Computed values

Crystal & Symmetry & System & Functional & Remark & Density of states within about 0.4 eV of the Fermi level [states/eV per atom] & Spin polarisation near the Fermi level [%] & Net spin moment of the cell [μB] & Largest spin moment on one atom [μB] \\
\hline
trigonal copper nickel sulfide CuNiS$_{2}$ & P3m1 & Mn dopant on a Ni site (site 3 of 3), substituted fraction x = 1/9 & r²SCAN & doubtful & 0.405 & 3.32 & 3.421 & 3.444 \\